Relaxed structures from a DFT study of an As dangling bond (backed by two Ga) near the interface of Al2O3 on As-terminated GaAs(001)

They can include metastable forms and reference structures, such as a clean host or a free molecule. Learned potentials proposed many of the starting structures, and made any amorphous part.

A reaction's end (Al56As56Ga48H4O78, charge +1, net moment 1 μB), relaxed in HSE06:
242
Lattice="11.3358 0 0 0 11.3358 0 -0.0883 -0.3394 31.3893" pbc="T T T"
As 9.622 3.467 0.024
As 3.624 3.513 0.261
As 1.101 6.504 0.253
As 7.557 7.337 0.302
As 0.864 0.402 0.376
H 0.039 5.451 0.523
As 10.337 10.036 0.552
As 4.861 10.162 0.741
As 6.562 0.584 0.915
Ga 8.587 5.293 1.376
Ga 11.166 2.534 1.609
Ga 5.385 2.683 1.743
Ga 2.708 5.275 1.678
Ga 0.04 8.069 1.789
Ga 5.902 8.181 1.871
Ga 2.757 11.025 1.879
Ga 8.579 10.944 2.075
As 7.081 3.982 2.985
As 4.239 6.743 3.036
As 1.321 3.856 3.143
As 9.843 6.684 3.107
As 1.441 9.485 3.235
As 4.129 1.171 3.272
As 9.945 1.171 3.282
As 7.145 9.543 3.445
Ga 5.654 5.33 4.482
Ga 11.274 5.301 4.547
Ga 8.414 2.58 4.561
Ga 2.872 8.077 4.605
Ga 0.007 10.975 4.617
Ga 2.715 2.547 4.673
Ga 8.553 8.046 4.705
Ga 5.606 11.045 4.65
As 7.055 1.126 6.016
As 9.857 3.932 6.021
As 4.231 3.956 5.988
As 1.398 6.688 5.991
As 7.03 6.685 6.036
As 9.944 9.55 6.045
As 4.216 9.567 6.028
As 1.376 1.058 6.071
Ga 5.625 2.53 7.42
Ga 11.269 2.486 7.434
Ga 2.814 5.324 7.444
Ga 0.024 8.128 7.432
Ga 5.646 8.159 7.431
Ga 8.484 10.996 7.406
Ga 8.456 5.308 7.467
Ga 2.81 10.98 7.467
As 1.38 3.893 8.849
As 9.903 6.739 8.847
As 7.071 9.579 8.84
As 4.238 1.092 8.851
As 9.876 1.066 8.866
As 7.039 3.901 8.882
As 4.221 6.76 8.863
As 1.401 9.546 8.875
Ga 2.807 2.492 10.272
Ga 8.457 2.478 10.282
Ga 11.295 5.306 10.266
Ga 5.64 5.352 10.273
Ga 2.813 8.155 10.305
Ga 8.485 8.152 10.255
Ga 5.674 11.022 10.255
Ga 11.297 10.958 10.259
As 1.392 1.032 11.657
As 7.082 1.066 11.737
As 4.225 3.945 11.683
As 9.842 3.924 11.701
As 1.382 6.706 11.7
As 7.089 6.737 11.705
As 4.257 9.609 11.671
As 9.866 9.561 11.706
Ga 11.265 2.44 13.005
Ga 5.685 2.57 13.079
Ga 2.801 5.315 13.143
Ga 11.253 8.092 13.08
Ga 5.69 8.207 13.057
Ga 2.855 11.017 13.099
Ga 8.438 5.311 13.201
Ga 8.489 10.969 13.177
As 1.347 3.784 14.427
As 1.402 9.499 14.412
As 9.913 1.092 14.542
As 4.247 1.207 14.468
As 4.292 6.819 14.483
As 9.895 6.715 14.626
As 7.016 9.575 14.612
As 7.025 3.895 14.669
Ga 0.2 11.075 15.805
Ga 5.629 -0.173 15.905
Ga 11.214 5.046 15.902
Ga 2.833 8.188 15.896
Ga 2.791 2.521 15.97
Ga 5.469 5.309 16.007
Ga 8.425 8.127 16.038
Ga 8.526 2.467 16.077
As 1.917 6.084 16.983
As 9.963 9.729 17.09
As 3.684 10.218 17.155
As 1.868 0.631 17.393
As 3.673 4.371 17.426
As 7.075 0.999 17.522
As 10.133 3.592 17.505
As 7.032 6.657 17.524
H 6.055 2.112 17.77
H 1.466 6.361 18.398
Al 8.709 5.202 18.607
Al 10.044 9.856 19.475
Al 4.236 10.268 19.512
O 9.732 6.119 19.709
Al 6.378 7.404 19.741
O 10.896 8.338 19.968
O 5.047 8.727 20.011
O 8.414 10.169 20.042
O 5.322 0.294 20.093
O 8.191 4.337 20.162
O 2.567 10.314 20.183
Al 7.274 0.125 20.317
O 2.726 1.982 20.281
O 2.222 7.484 20.255
O 5.478 3.249 20.433
Al 1.19 9.074 20.417
O 0.07 10.661 20.412
Al 1.482 0.574 20.457
O 5.121 6.262 20.472
O 8.249 1.606 20.571
Al 4.444 1.794 20.596
O 0.259 1.963 20.627
O 0.354 4.634 20.642
Al 3.93 7.554 20.725
Al 7.247 3.074 20.833
O 2.842 4.678 20.829
Al 1.549 5.904 20.827
O 7.735 7.774 20.796
Al 9.885 4.767 20.948
Al 9.586 7.426 20.931
Al 1.53 3.266 20.97
Al 4.592 4.697 21.157
Al 9.984 1.669 21.308
Al 7.853 9.208 21.924
O 9.686 3.275 22.079
O 9.598 8.92 22.133
O 7.23 10.9 22.118
O 9.728 6.068 22.191
O 1.052 9.053 22.186
O 1.777 0.62 22.308
O 4.402 1.7 22.36
Al 10.93 10.126 22.421
O 10.149 0.403 22.503
O 1.321 6.367 22.536
O 3.755 7.725 22.456
O 7.011 2.906 22.603
O 1.474 3.442 22.908
O 4.852 4.524 22.868
O 4.16 10.251 22.924
Al 3.413 0.391 23.044
Al 2.064 7.912 23.041
O 6.666 8.517 23.189
Al 4.925 8.814 23.294
Al 8.566 3.066 23.434
Al 5.451 2.612 23.457
Al 1.347 1.798 23.599
Al 1.305 5.057 23.732
Al 7.524 0.225 23.758
Al 9.532 5.938 23.923
O 8.645 1.546 24.235
O 11.204 10.332 24.21
O 6.022 0.932 24.363
O 8.48 4.515 24.374
O 2.748 1.133 24.51
O 8.754 7.405 24.462
Al 10.05 0.412 24.569
O -0.03 1.795 24.637
Al 4.601 5.052 24.606
O 2.762 5.605 24.599
O 8.66 10.41 24.563
O 11.093 5.368 24.667
O 2.056 8.492 24.686
Al 6.728 7.669 24.848
O 4.963 3.319 24.96
O 6.28 5.939 25.032
O 4.921 8.25 24.958
Al 9.115 8.889 25.361
Al 0.778 9.523 25.424
Al 7.492 4.895 25.848
Al 3.475 9.015 25.831
O 4.252 10.604 25.941
Al 5.615 0.371 26.003
Al 2.865 0.55 26.199
O 7.572 8.52 26.276
O 10.727 8.752 26.305
Al -0.015 1.979 26.426
Al 2.739 6.031 26.393
O 1.928 10.342 26.406
O 10.303 0.506 26.512
O 4.152 5.035 26.486
Al 10.822 5.123 26.513
O 8.984 5.621 26.605
Al 4.737 3.385 26.737
O 4.464 1.516 26.841
O 1.717 1.87 26.824
O 6.99 0.06 26.93
O 10.612 3.465 26.974
O 6.554 3.836 26.97
O 1.145 5.609 26.964
O 3.169 7.682 26.976
Al 7.712 8.398 28.003
Al 11.114 8.677 28.127
Al 10.33 0.303 28.284
O 3.766 3.153 28.422
Al 8.829 5.653 28.385
O 7.419 6.733 28.489
Al 6.943 0.131 28.646
Al 1.741 2.361 28.568
O 10.553 5.516 28.631
O 9.405 8.597 28.629
O 11.212 1.764 28.702
Al 6.812 3.573 28.743
O 1.044 7.617 28.689
O 0.197 10.334 28.668
Al 4.453 1.397 28.751
Al 2.964 7.707 28.769
O 8.478 4.027 28.881
Al 1.052 5.736 28.903
O 5.144 -0.241 28.994
O 6.239 1.929 28.991
O 8.803 0.006 29.116
O 2.669 0.889 29.067
Al 10.551 3.532 29.053
O 1.067 3.891 29.138
O 2.916 5.896 29.073
O 7.107 9.534 29.226
O 4.84 7.791 29.3
O 5.665 4.862 29.408
O 2.945 9.428 29.381
Al 3.908 4.488 29.635
Al 1.755 10.746 29.557
Al 6.108 6.573 29.746
Al 4.76 9.548 29.742
Al 8.794 9.723 29.968
H 6.85 0.418 30.849

A reaction's end (Al56As56Ga48H4O78, charge +1, net moment 1 μB), relaxed in HSE06:
242
Lattice="11.3358 0 0 0 11.3358 0 -0.0883 -0.3394 31.3893" pbc="T T T"
As 9.623 3.479 0.032
As 3.618 3.521 0.269
As 1.101 6.515 0.256
As 7.559 7.351 0.301
As 0.864 0.411 0.377
H 0.04 5.463 0.532
As 10.336 10.046 0.557
As 4.861 10.173 0.743
As 6.561 0.596 0.917
Ga 8.589 5.31 1.374
Ga 11.169 2.547 1.61
Ga 5.383 2.696 1.742
Ga 2.709 5.29 1.679
Ga 0.04 8.084 1.789
Ga 5.904 8.195 1.869
Ga 2.756 11.039 1.879
Ga 8.579 10.96 2.074
As 7.078 4 2.981
As 4.239 6.76 3.035
As 1.321 3.873 3.145
As 9.843 6.702 3.109
As 1.44 9.501 3.236
As 4.128 1.186 3.273
As 9.944 1.187 3.281
As 7.144 9.56 3.445
Ga 5.654 5.349 4.477
Ga 11.274 5.319 4.545
Ga 8.412 2.601 4.552
Ga 2.872 8.095 4.601
Ga 0.006 10.993 4.614
Ga 5.606 11.062 4.648
Ga 2.714 2.565 4.671
Ga 8.553 8.066 4.705
As 7.055 1.15 6.009
As 4.229 3.978 5.985
As 9.851 3.952 6.014
As 1.396 6.711 5.988
As 7.027 6.706 6.033
As 4.213 9.587 6.025
As 9.94 9.576 6.044
As 1.372 1.078 6.069
Ga 11.26 2.506 7.424
Ga 5.623 2.551 7.411
Ga 2.812 5.349 7.438
Ga 0.023 8.155 7.423
Ga 5.643 8.182 7.426
Ga 8.483 11.028 7.404
Ga 8.455 5.332 7.459
Ga 2.807 11.001 7.462
As 4.235 1.117 8.843
As 1.367 3.918 8.832
As 9.899 6.769 8.835
As 7.064 9.614 8.83
As 9.877 1.092 8.873
As 7.038 3.922 8.873
As 4.216 6.787 8.861
As 1.395 9.571 8.872
Ga 2.786 2.51 10.246
Ga 11.295 5.34 10.249
Ga 8.488 8.198 10.233
Ga 8.454 2.51 10.281
Ga 5.64 5.373 10.255
Ga 2.807 8.185 10.302
Ga 5.666 11.047 10.253
Ga 11.298 10.98 10.267
As 4.193 3.975 11.648
As 1.396 1.059 11.662
As 7.087 1.087 11.734
As 9.841 3.971 11.692
As 1.376 6.731 11.693
As 7.079 6.789 11.669
As 4.238 9.646 11.67
As 9.863 9.583 11.71
Ga 11.279 2.498 12.986
Ga 5.61 2.554 13.013
Ga 5.681 8.245 13.037
Ga 2.798 5.349 13.138
Ga 11.256 8.111 13.085
Ga 2.85 11.046 13.133
Ga 8.486 5.435 13.156
Ga 8.472 10.974 13.193
As 1.376 3.796 14.422
As 1.396 9.505 14.428
As 10.007 1.062 14.49
As 4.275 1.22 14.511
As 6.826 4.135 14.478
As 4.27 6.873 14.473
As 7.01 9.563 14.601
As 9.901 6.772 14.674
H 7.67 3.236 15.366
Ga 5.688 -0.172 15.94
Ga 11.237 5.057 15.87
Ga 2.83 8.224 15.904
Ga 0.175 10.996 15.865
Ga 2.798 2.532 15.996
Ga 5.41 5.429 16.067
Ga 8.477 8.25 16.107
Ga 8.951 1.959 16.495
As 1.903 6.122 16.979
As 9.635 10.139 17.166
As 3.706 10.236 17.16
As 1.875 0.63 17.395
As 3.649 4.408 17.45
As 7.07 6.676 17.527
As 7.159 0.81 17.637
As 10.258 3.635 17.582
H 1.425 6.412 18.379
Al 8.698 5.172 18.627
Al 10.032 9.836 19.479
Al 4.23 10.243 19.525
O 9.73 6.088 19.716
Al 6.382 7.376 19.758
O 10.886 8.315 19.958
O 5.043 8.697 20.01
O 5.301 0.261 20.118
O 8.408 10.1 20.15
O 8.193 4.296 20.159
O 2.556 10.282 20.18
Al 7.272 0.094 20.324
O 2.722 1.955 20.29
O 2.22 7.452 20.258
O 5.474 3.221 20.434
Al 1.179 9.045 20.421
O 0.063 10.633 20.438
Al 1.479 0.544 20.475
O 5.12 6.233 20.472
O 8.266 1.569 20.587
Al 4.439 1.768 20.605
O 0.258 1.935 20.641
O 0.36 4.61 20.654
Al 3.928 7.525 20.727
Al 7.245 3.031 20.824
O 2.846 4.65 20.84
Al 1.556 5.876 20.845
O 7.738 7.724 20.813
Al 9.586 7.398 20.942
Al 1.532 3.239 20.981
Al 9.892 4.736 20.956
Al 4.596 4.669 21.163
Al 9.986 1.638 21.328
Al 7.872 9.208 21.898
O 9.691 3.25 22.087
O 7.212 10.893 22.14
O 9.735 6.036 22.196
O 9.609 8.876 22.161
O 1.055 9.023 22.191
O 1.782 0.596 22.32
O 4.398 1.686 22.371
Al 10.932 10.094 22.429
O 10.152 0.374 22.524
O 1.328 6.345 22.548
O 3.762 7.704 22.458
O 7.01 2.884 22.599
O 1.478 3.42 22.919
O 4.857 4.505 22.874
O 4.151 10.227 22.938
Al 2.074 7.891 23.048
Al 3.419 0.373 23.058
O 6.677 8.503 23.184
Al 4.937 8.796 23.29
Al 8.562 3.045 23.436
Al 5.452 2.596 23.462
Al 1.35 1.776 23.607
Al 1.309 5.035 23.743
Al 7.52 0.208 23.77
Al 9.534 5.915 23.927
O 8.643 1.53 24.242
O 11.207 10.307 24.22
O 6.018 0.921 24.375
O 8.481 4.494 24.378
O 2.75 1.116 24.523
O 8.756 7.38 24.471
Al 10.05 0.391 24.568
O -0.03 1.776 24.64
Al 4.607 5.039 24.611
O 2.767 5.586 24.607
O 8.662 10.396 24.575
O 11.096 5.347 24.674
O 2.064 8.474 24.694
Al 6.74 7.653 24.84
O 4.969 3.306 24.967
O 6.284 5.924 25.034
O 4.93 8.234 24.957
Al 9.122 8.871 25.36
Al 0.784 9.502 25.432
Al 7.494 4.88 25.85
Al 3.487 8.995 25.829
Al 5.612 0.358 26.011
O 4.253 10.588 25.954
Al 2.862 0.532 26.21
O 7.577 8.506 26.277
O 10.731 8.732 26.312
Al -0.017 1.964 26.425
Al 2.744 6.018 26.398
O 1.926 10.328 26.417
O 10.303 0.495 26.523
O 4.158 5.023 26.494
Al 10.824 5.108 26.518
O 8.986 5.602 26.609
Al 4.74 3.373 26.743
O 4.462 1.504 26.849
O 1.712 1.854 26.835
O 6.99 0.049 26.936
O 10.618 3.45 26.985
O 6.557 3.825 26.977
O 1.149 5.596 26.969
O 3.176 7.669 26.98
Al 7.715 8.39 28.003
Al 11.115 8.668 28.131
Al 10.329 0.295 28.294
O 3.775 3.144 28.429
Al 8.83 5.643 28.386
O 7.423 6.725 28.494
Al 6.944 0.123 28.649
Al 1.73 2.347 28.577
O 10.555 5.507 28.634
O 9.405 8.59 28.636
O 11.21 1.754 28.725
Al 6.813 3.564 28.749
O 1.047 7.608 28.691
O 0.197 10.324 28.678
Al 4.453 1.389 28.755
Al 2.964 7.699 28.772
O 8.48 4.018 28.888
Al 1.054 5.727 28.902
O 5.145 -0.248 29
O 6.241 1.92 28.998
O 8.8 -0.003 29.125
O 2.67 0.882 29.078
Al 10.552 3.524 29.057
O 1.068 3.883 29.145
O 2.916 5.888 29.078
O 7.105 9.524 29.227
O 4.841 7.783 29.307
O 5.669 4.855 29.418
O 2.945 9.42 29.388
Al 3.911 4.482 29.636
Al 1.756 10.737 29.56
Al 6.111 6.568 29.748
Al 4.76 9.54 29.744
Al 8.79 9.712 29.973
H 6.845 0.43 30.851
